Simulation summary

Q: What does r²SCAN on a learned potential's geometries give for an additional C atom in a-TaN (mean over cells) (remark: a learned potential made the glass; too high, as those sites weren't relaxed in DFT)?
A: The median of E_site − E_min over the other sites is 3.94 eV.